SrYS2 (R-3m) | DFT-r2SCAN | states at the Fermi level 0.35 per eV per atom